First-principles data

| formula | symmetry | system | functional | remark | result |
|---|---|---|---|---|---|
| AlPd2Y | No. 194 | substitutional Si on the Al site (SiAl), on 1 of 8 sublattice sites | r2SCAN meta-GGA | - | density of states within about 0.4 eV of the Fermi energy 0.511 states/eV per atom |
| O4PuSr | No. 166 | neutral O vacancy (VO) (10-fold site), 24-atom simulation cell | N12 | doubtful | density of states within about 0.4 eV of the Fermi energy 0.529 states/eV per atom; near-EF spin polarization 100 % |